Computed values

With rigid-ion Morse (force field), we obtain for ordered CaSn₀.₅Ge₀.₅O₃ [I4/m, #87] a volume of 11 Å³ per atom.

With DFT (r2SCAN), we obtain for Ca₂GeF₈ [C2/m, #12] a formation energy of -3.6 eV per atom.